DFT results

Formula & System & Functional & Remark & Quadrupole coupling C_Q of ¹⁷O [MHz] \\
\hline
a-InGaZnO4 (cooling rate 270 K/ps) & O atom (bonded to 1 In, 1 Ga and 1 Zn at 1.92 to 2.08 Å), defect-free, quenched sample 8 & HSE06 on r2SCAN geometries & such values missed their lab check; a learned potential made the glass & 4.07 \\